| Formula | Case | Theory | Remark | Bader atomic charge of the Mo atom taking part in the reaction, at the transition state [e] | Bader atomic charge of the C atom taking part in the reaction, at the transition state [e] | Bader atomic charge of the H atom taking part in the reaction, at the transition state [e] |
|---|---|---|---|---|---|---|
| bare Mo(110) | reaction HfCpCl3 → C5H4Cl3Hf* + H* (by C-H scission; HfCpCl3 = trichloro(cyclopentadienyl)hafnium), 1.12 nm² cell | r²SCAN+rVV10 | other bonds change too | 0.31 | -0.40 | -0.14 |